| Formula | Symmetry | Method | Computed bandgap energy [eV] |
|---|---|---|---|
| RbKZnPb | Amm2 | hybrid DFT (HSE06) | 0.42 |